When pseudobrookite-type Ti₂FeO₅ (temperature: 300, mass of: Fe, mass: 88.9) is calculated with Boltzmann equation in the hybrid HSE06, with Fe's mass set to 88.9 (remark: without scattering by spins), the orientationally averaged κph at T = 300 K from the BTE with HSE06 force constants and an artificial mass for one element is 6.55 W/(m K), the κL along the highest-κL direction with one element's mass modified (BTE, HSE06, 300 K) is 7.42 W/(m K), the smallest principal value of the HSE06 BTE lattice thermal conductivity tensor at 300 K with the mass of one element artificially altered is 5.93 W/(m K), the κph along the most conductive direction divided by κph along the least conductive at 300 K (Peierls–Boltzmann equation, HSE06, one element's mass artificially changed) is 1.25, the mean lattice thermal conductivity κl at 300 K from HSE06 Boltzmann transport, with all elements monoisotopic and one assigned a different mass is 6.56 W/(m K) and the a-axis lattice thermal conductivity at 300 K (BTE, HSE06, atomic mass of one element modified) is 7.42 W/(m K).

When zinc-blende CdS (F4̄3m, no. 216) (temperature: 300, mass of: Cd, mass: 300.0) is calculated with Boltzmann equation in the hybrid HSE06, with Cd's mass set to 300, the orientationally averaged κph at T = 300 K from the BTE with HSE06 force constants and an artificial mass for one element is 10.80 W/(m K), the κL along the highest-κL direction with one element's mass modified (BTE, HSE06, 300 K) is 10.80 W/(m K), the smallest principal value of the HSE06 BTE lattice thermal conductivity tensor at 300 K with the mass of one element artificially altered is 10.80 W/(m K), the κph along the most conductive direction divided by κph along the least conductive at 300 K (Peierls–Boltzmann equation, HSE06, one element's mass artificially changed) is 1.00, the mean lattice thermal conductivity κl at 300 K from HSE06 Boltzmann transport, with all elements monoisotopic and one assigned a different mass is 11.39 W/(m K) and the mean frequency-normalised phonon broadening at 300 K from HSE06 Boltzmann transport with one element's atomic mass artificially changed is 1.30 %.

We ran Boltzmann equation in the hybrid HSE06, with Mg's mass set to 65.4 on ZnMg₂S₃ (Cmc2₁, no. 36) (temperature: 300, mass of: Mg, mass: 65.4) and found that its orientationally averaged κph at T = 300 K from the BTE with HSE06 force constants and an artificial mass for one element is 22.91 W/(m K), its κL along the highest-κL direction with one element's mass modified (BTE, HSE06, 300 K) is 24.03 W/(m K), its smallest principal value of the HSE06 BTE lattice thermal conductivity tensor at 300 K with the mass of one element artificially altered is 21.70 W/(m K), its κph along the most conductive direction divided by κph along the least conductive at 300 K (Peierls–Boltzmann equation, HSE06, one element's mass artificially changed) is 1.11, its mean lattice thermal conductivity κl at 300 K from HSE06 Boltzmann transport, with all elements monoisotopic and one assigned a different mass is 24.48 W/(m K) and its mean frequency-normalised phonon broadening at 300 K from HSE06 Boltzmann transport with one element's atomic mass artificially changed is 1.50 %.

When wadeite-type TiRb₂Si₃O₉ (temperature: 300, mass of: Ti, mass: 178.5) is calculated with Boltzmann equation in the hybrid HSE06, with Ti's mass set to 178.5, the orientationally averaged κph at T = 300 K from the BTE with HSE06 force constants and an artificial mass for one element is 2.41 W/(m K), the κL along the highest-κL direction with one element's mass modified (BTE, HSE06, 300 K) is 2.92 W/(m K), the smallest principal value of the HSE06 BTE lattice thermal conductivity tensor at 300 K with the mass of one element artificially altered is 2.15 W/(m K), the κph along the most conductive direction divided by κph along the least conductive at 300 K (Peierls–Boltzmann equation, HSE06, one element's mass artificially changed) is 1.36, the mean lattice thermal conductivity κl at 300 K from HSE06 Boltzmann transport, with all elements monoisotopic and one assigned a different mass is 2.43 W/(m K) and the mean frequency-normalised phonon broadening at 300 K from HSE06 Boltzmann transport with one element's atomic mass artificially changed is 2.35 %.

When BaSr2Y2Cu2PtO10 (Cm) (temperature: 300, mass of: Ba, mass: 87.6) is calculated with Boltzmann equation in the hybrid HSE06, with Ba's mass set to 87.6 (remark: without scattering by spins), the orientationally averaged κph at T = 300 K from the BTE with HSE06 force constants and an artificial mass for one element is 2.07 W/(m K), the κL along the highest-κL direction with one element's mass modified (BTE, HSE06, 300 K) is 2.44 W/(m K), the smallest principal value of the HSE06 BTE lattice thermal conductivity tensor at 300 K with the mass of one element artificially altered is 1.50 W/(m K), the κph along the most conductive direction divided by κph along the least conductive at 300 K (Peierls–Boltzmann equation, HSE06, one element's mass artificially changed) is 1.62, the mean lattice thermal conductivity κl at 300 K from HSE06 Boltzmann transport, with all elements monoisotopic and one assigned a different mass is 2.08 W/(m K) and the a-axis lattice thermal conductivity at 300 K (BTE, HSE06, atomic mass of one element modified) is 1.70 W/(m K).

When β-NaFeO2-type ZnGeN₂ (temperature: 300, mass of: Zn, mass: 24.3) is calculated with Boltzmann equation in the hybrid HSE06, with Zn's mass set to 24.3, the orientationally averaged κph at T = 300 K from the BTE with HSE06 force constants and an artificial mass for one element is 81.05 W/(m K), the κL along the highest-κL direction with one element's mass modified (BTE, HSE06, 300 K) is 82.59 W/(m K), the smallest principal value of the HSE06 BTE lattice thermal conductivity tensor at 300 K with the mass of one element artificially altered is 79.51 W/(m K), the κph along the most conductive direction divided by κph along the least conductive at 300 K (Peierls–Boltzmann equation, HSE06, one element's mass artificially changed) is 1.04, the mean lattice thermal conductivity κl at 300 K from HSE06 Boltzmann transport, with all elements monoisotopic and one assigned a different mass is 87.89 W/(m K) and the mean frequency-normalised phonon broadening at 300 K from HSE06 Boltzmann transport with one element's atomic mass artificially changed is 0.52 %.

When GaCu₂BS₄ (I4̄, no. 82) (temperature: 300, mass of: B, mass: 69.7) is calculated with Boltzmann equation in the hybrid HSE06, with B's mass set to 69.7, the orientationally averaged κph at T = 300 K from the BTE with HSE06 force constants and an artificial mass for one element is 6.15 W/(m K), the κL along the highest-κL direction with one element's mass modified (BTE, HSE06, 300 K) is 6.57 W/(m K), the smallest principal value of the HSE06 BTE lattice thermal conductivity tensor at 300 K with the mass of one element artificially altered is 5.94 W/(m K), the κph along the most conductive direction divided by κph along the least conductive at 300 K (Peierls–Boltzmann equation, HSE06, one element's mass artificially changed) is 1.11, the mean lattice thermal conductivity κl at 300 K from HSE06 Boltzmann transport, with all elements monoisotopic and one assigned a different mass is 6.20 W/(m K) and the mean frequency-normalised phonon broadening at 300 K from HSE06 Boltzmann transport with one element's atomic mass artificially changed is 2.72 %.

When gittinsite (ZrCaSi₂O₇) (temperature: 300, mass of: Ca, mass: 10.0) is calculated with Boltzmann equation in the hybrid HSE06, with Ca's mass set to 10, the orientationally averaged κph at T = 300 K from the BTE with HSE06 force constants and an artificial mass for one element is 3.81 W/(m K), the κL along the highest-κL direction with one element's mass modified (BTE, HSE06, 300 K) is 4.85 W/(m K), the smallest principal value of the HSE06 BTE lattice thermal conductivity tensor at 300 K with the mass of one element artificially altered is 3.07 W/(m K), the κph along the most conductive direction divided by κph along the least conductive at 300 K (Peierls–Boltzmann equation, HSE06, one element's mass artificially changed) is 1.58, the mean lattice thermal conductivity κl at 300 K from HSE06 Boltzmann transport, with all elements monoisotopic and one assigned a different mass is 3.83 W/(m K) and the mean frequency-normalised phonon broadening at 300 K from HSE06 Boltzmann transport with one element's atomic mass artificially changed is 3.32 %.

We ran Boltzmann equation in the hybrid HSE06, with Al's mass set to 69.7 on AlGaCu₂S₄ (I4̄, no. 82) (temperature: 300, mass of: Al, mass: 69.7) and found that its orientationally averaged κph at T = 300 K from the BTE with HSE06 force constants and an artificial mass for one element is 8.81 W/(m K), its κL along the highest-κL direction with one element's mass modified (BTE, HSE06, 300 K) is 9.41 W/(m K), its smallest principal value of the HSE06 BTE lattice thermal conductivity tensor at 300 K with the mass of one element artificially altered is 8.51 W/(m K), its κph along the most conductive direction divided by κph along the least conductive at 300 K (Peierls–Boltzmann equation, HSE06, one element's mass artificially changed) is 1.11, its mean lattice thermal conductivity κl at 300 K from HSE06 Boltzmann transport, with all elements monoisotopic and one assigned a different mass is 8.85 W/(m K) and its mean frequency-normalised phonon broadening at 300 K from HSE06 Boltzmann transport with one element's atomic mass artificially changed is 3.34 %.

When RhAs₂ (P2₁/c, no. 14) (temperature: 300, grain: 20, mass of: As, mass: 28.1) is calculated with Boltzmann equation in the hybrid HSE06, with As's mass set to 28.1, the orientationally averaged κph at T = 300 K from the BTE with HSE06 force constants and an artificial mass for one element is 43.96 W/(m K), the κL along the highest-κL direction with one element's mass modified (BTE, HSE06, 300 K) is 49.13 W/(m K), the smallest principal value of the HSE06 BTE lattice thermal conductivity tensor at 300 K with the mass of one element artificially altered is 37.51 W/(m K), the κph along the most conductive direction divided by κph along the least conductive at 300 K (Peierls–Boltzmann equation, HSE06, one element's mass artificially changed) is 1.31, the mean lattice thermal conductivity κl at 300 K from HSE06 Boltzmann transport, with all elements monoisotopic and one assigned a different mass is 43.96 W/(m K) and the mean frequency-normalised phonon broadening at 300 K from HSE06 Boltzmann transport with one element's atomic mass artificially changed is 0.32 %.

We ran Boltzmann equation in the hybrid HSE06, with Li's mass set to 23 on LiMgBN2 (I-4m2) (temperature: 300, mass of: Li, mass: 23.0) and found that its orientationally averaged κph at T = 300 K from the BTE with HSE06 force constants and an artificial mass for one element is 24.12 W/(m K), its κL along the highest-κL direction with one element's mass modified (BTE, HSE06, 300 K) is 26.55 W/(m K), its smallest principal value of the HSE06 BTE lattice thermal conductivity tensor at 300 K with the mass of one element artificially altered is 19.26 W/(m K), its κph along the most conductive direction divided by κph along the least conductive at 300 K (Peierls–Boltzmann equation, HSE06, one element's mass artificially changed) is 1.38, its mean lattice thermal conductivity κl at 300 K from HSE06 Boltzmann transport, with all elements monoisotopic and one assigned a different mass is 25.45 W/(m K) and its mean frequency-normalised phonon broadening at 300 K from HSE06 Boltzmann transport with one element's atomic mass artificially changed is 1.27 %.

We ran Boltzmann equation in the hybrid HSE06, with Ge's mass set to 28.1 on Zn2SnGeN4 (Pmn21) (temperature: 300, mass of: Ge, mass: 28.1) and found that its orientationally averaged κph at T = 300 K from the BTE with HSE06 force constants and an artificial mass for one element is 45.40 W/(m K), its κL along the highest-κL direction with one element's mass modified (BTE, HSE06, 300 K) is 47.87 W/(m K), its smallest principal value of the HSE06 BTE lattice thermal conductivity tensor at 300 K with the mass of one element artificially altered is 40.80 W/(m K), its κph along the most conductive direction divided by κph along the least conductive at 300 K (Peierls–Boltzmann equation, HSE06, one element's mass artificially changed) is 1.17, its mean lattice thermal conductivity κl at 300 K from HSE06 Boltzmann transport, with all elements monoisotopic and one assigned a different mass is 49.22 W/(m K) and its mean frequency-normalised phonon broadening at 300 K from HSE06 Boltzmann transport with one element's atomic mass artificially changed is 0.64 %.

When Er4Si3 (I-43d) (temperature: 300, mass of: Si, mass: 87.5) is calculated with Boltzmann equation in the hybrid HSE06, with Si's mass set to 87.5 (remark: without scattering by electrons; metallic, and in good metals electrons carry most of the heat; the lattice part leaves out scattering by electrons, so may be too high), the orientationally averaged κph at T = 300 K from the BTE with HSE06 force constants and an artificial mass for one element is 3.34 W/(m K), the κL along the highest-κL direction with one element's mass modified (BTE, HSE06, 300 K) is 3.34 W/(m K), the smallest principal value of the HSE06 BTE lattice thermal conductivity tensor at 300 K with the mass of one element artificially altered is 3.34 W/(m K), the κph along the most conductive direction divided by κph along the least conductive at 300 K (Peierls–Boltzmann equation, HSE06, one element's mass artificially changed) is 1.00, the mean lattice thermal conductivity κl at 300 K from HSE06 Boltzmann transport, with all elements monoisotopic and one assigned a different mass is 3.37 W/(m K) and the a-axis lattice thermal conductivity at 300 K (BTE, HSE06, atomic mass of one element modified) is 3.34 W/(m K).

We ran Boltzmann equation in the hybrid HSE06, with In's mass set to 65.4 on In2AlN3 (Cmc21) (temperature: 300, mass of: In, mass: 65.4) and found that its orientationally averaged κph at T = 300 K from the BTE with HSE06 force constants and an artificial mass for one element is 63.77 W/(m K), its κL along the highest-κL direction with one element's mass modified (BTE, HSE06, 300 K) is 66.50 W/(m K), its smallest principal value of the HSE06 BTE lattice thermal conductivity tensor at 300 K with the mass of one element artificially altered is 58.46 W/(m K), its κph along the most conductive direction divided by κph along the least conductive at 300 K (Peierls–Boltzmann equation, HSE06, one element's mass artificially changed) is 1.14, its mean lattice thermal conductivity κl at 300 K from HSE06 Boltzmann transport, with all elements monoisotopic and one assigned a different mass is 63.97 W/(m K) and its mean frequency-normalised phonon broadening at 300 K from HSE06 Boltzmann transport with one element's atomic mass artificially changed is 0.38 %.

We ran Boltzmann equation in the hybrid HSE06, with Mg's mass set to 65.4 on Al₂MgGeN₄ (I4̄2m, no. 121) (temperature: 300, mass of: Mg, mass: 65.4) and found that its orientationally averaged κph at T = 300 K from the BTE with HSE06 force constants and an artificial mass for one element is 80.50 W/(m K), its κL along the highest-κL direction with one element's mass modified (BTE, HSE06, 300 K) is 84.14 W/(m K), its smallest principal value of the HSE06 BTE lattice thermal conductivity tensor at 300 K with the mass of one element artificially altered is 73.21 W/(m K), its κph along the most conductive direction divided by κph along the least conductive at 300 K (Peierls–Boltzmann equation, HSE06, one element's mass artificially changed) is 1.15, its mean lattice thermal conductivity κl at 300 K from HSE06 Boltzmann transport, with all elements monoisotopic and one assigned a different mass is 91.21 W/(m K) and its mean frequency-normalised phonon broadening at 300 K from HSE06 Boltzmann transport with one element's atomic mass artificially changed is 0.34 %.

When MnCd₂Te₃ (P3m1, no. 156) (temperature: 300, mass of: Mn, mass: 112.4) is calculated with Boltzmann equation in the hybrid HSE06, with Mn's mass set to 112.4 (remark: without scattering by spins), the orientationally averaged κph at T = 300 K from the BTE with HSE06 force constants and an artificial mass for one element is 6.19 W/(m K), the κL along the highest-κL direction with one element's mass modified (BTE, HSE06, 300 K) is 6.30 W/(m K), the smallest principal value of the HSE06 BTE lattice thermal conductivity tensor at 300 K with the mass of one element artificially altered is 5.98 W/(m K), the κph along the most conductive direction divided by κph along the least conductive at 300 K (Peierls–Boltzmann equation, HSE06, one element's mass artificially changed) is 1.05, the mean lattice thermal conductivity κl at 300 K from HSE06 Boltzmann transport, with all elements monoisotopic and one assigned a different mass is 6.27 W/(m K) and the a-axis lattice thermal conductivity at 300 K (BTE, HSE06, atomic mass of one element modified) is 6.30 W/(m K).